Calculated properties

[HSE06] Ru2ZnSi [Cmcm]: calculated band gap Eg = 0.00 eV
[r2SCAN] YCu8Ga4 [I4/mmm]: calculated band gap Eg = 0.00 eV